[PBEsol] TaTiC₂(110) surface (No. 123), 8.8 Å film: average DOS within approximately ±0.2 eV of the Fermi level = 0.243 states/eV per atom
[LDA] ordered GeS₀.₂₅Se₀.₂₅Te₀.₅ (No. 6), 2D slab, 1 layer (remark: doubtful): average electron effective mass = 0.17 mₑ
[LDA] ScPb₂TaO₆ (No. 38), indium atom occupying a lead lattice site, 1 in 6 (remark: doubtful: it includes the strain energy of another functional's geometry): substitution energy = 1.25 eV
[PBE+D3(BJ)] NbW₂S₄Se₂ (No. 8), 2D slab, 2 layers (remark: doubtful): work function = 5.79 eV
[rSCAN] ordered Ba₁.₅Sr₀.₅AlNbO₆ (No. 107) (remark: doubtful): average electron effective mass = 0.44 mₑ
[LDA] CsI, thin (110)-oriented layer, about 11 Å thick, with K for the outermost Cs: IP = 5.61 eV
[r2SCAN] ordered W₀.₂₅Mo₀.₇₅Se₂ (No. 25), niobium atom occupying a molybdenum lattice site (site 1 of 3), 1 in 6 (remark: doubtful: it includes the strain energy of another functional's geometry): substitution energy = -0.57 eV
[PBEsol] ordered GaP₀.₆As₀.₄(112̄0) surface (No. 160), 3.9 Å film: CBM depth below vacuum = 3.78 eV
[PET-OMat-S+D3(BJ) (machine-learned potential)] ordered W₀.₂₅Mo₀.₇₅S₀.₇₅Se₁.₂₅ (No. 156), chlorine atom occupying a sulfur lattice site (site 3 of 3), 1 in 9: substitution energy = 0.56 eV
[r²SCAN+rVV10] GeBiSbTe₄ (No. 160), 2D slab, 2 layers: cleaving energy = 0.33 J m-2
[PBEsol] Cd2MgZnSe4 (Pm): mh* (harmonic average over directions) = 0.281 mₑ, G_VRH = 16.98 GPa, VRH Young's modulus = 46.05 GPa, highest Γ-point phonon frequency of the simulation cell = 288.9 1/cm, energy relative to the composition-weighted average of CdZnSe₂ and CdMgSe₂ in their Pmc21 forms = 4.497 meV per atom, Poisson's ratio (Hill) = 0.356
[PBEsol] SnGe3Si2N8 (Imm2): length of lattice vector a = 5.789 Å, lattice parameter b = 5.834 Å, c = 8.226 Å